BaCaAu$_3$ in Cmcm; DFT (r2SCAN); mean Bader basin volume (Ba): 25.9 Å³; mean Bader basin volume (Ca): 14.9 Å³; mean Bader basin volume (Au): 31.6 Å³
Sr$_2$Cu$_2$Ag in Immm; DFT (r2SCAN); mean Bader basin volume (Sr): 21.1 Å³; mean Bader basin volume (Cu): 24.1 Å³; mean Bader basin volume (Ag): 30.3 Å³
Ti$_3$Rh$_4$Ga in Pmma; DFT (r2SCAN); mean Bader basin volume (Ti): 9.3 Å³; mean Bader basin volume (Rh): 18.7 Å³; mean Bader basin volume (Ga): 12.6 Å³
Zn2MnTaO6 in P1; r2SCAN+U; mean Bader basin volume (Zn): 9.4 Å³; mean Bader basin volume (Mn): 8.0 Å³; mean Bader basin volume (Ta): 9.0 Å³; mean Bader basin volume (O): 12.0 Å³
CrZn$_2$Al$_8$ in C2/m; DFT (r2SCAN); mean Bader basin volume (Cr): 15.3 Å³; mean Bader basin volume (Zn): 17.1 Å³; mean Bader basin volume (Al): 14.9 Å³
K$_2$Pb$_3$(CO$_3$)$_3$F$_2$ in P6$_3$/mmc; r2SCAN+rVV10; mean Bader basin volume (K): 18.9 Å³; mean Bader basin volume (Pb): 20.2 Å³; mean Bader basin volume (C): 3.4 Å³; mean Bader basin volume (O): 14.7 Å³; mean Bader basin volume (F): 16.9 Å³
Al1 Bi2 Cs1 Rb2 in Ibam; r2SCAN+rVV10; mean Bader basin volume (Cs): 43.3 Å³; mean Bader basin volume (Rb): 34.5 Å³; mean Bader basin volume (Al): 15.2 Å³; mean Bader basin volume (Bi): 64.3 Å³
LaIrCuZn in R3m; DFT (r2SCAN); mean Bader basin volume (La): 22.7 Å³; mean Bader basin volume (Ir): 25.1 Å³; mean Bader basin volume (Cu): 16.6 Å³; mean Bader basin volume (Zn): 15.0 Å³
LaMg$_2$Sb$_2$ in I4/mmm; r2SCAN+rVV10; mean Bader basin volume (La): 26.6 Å³; mean Bader basin volume (Mg): 7.2 Å³; mean Bader basin volume (Sb): 46.4 Å³
CsTlGeTe3 in P-1; r2SCAN+rVV10; mean Bader basin volume (Cs): 39.2 Å³; mean Bader basin volume (Tl): 34.8 Å³; mean Bader basin volume (Ge): 20.1 Å³; mean Bader basin volume (Te): 46.2 Å³
YTi$_2$Rh$_3$ in P4/mmm; DFT (r2SCAN); mean Bader basin volume (Y): 15.2 Å³; mean Bader basin volume (Ti): 9.3 Å³; mean Bader basin volume (Rh): 21.7 Å³
Hf3Ga2Al2 in Immm; DFT (r2SCAN); mean Bader basin volume (Hf): 16.9 Å³; mean Bader basin volume (Ga): 21.3 Å³; mean Bader basin volume (Al): 16.0 Å³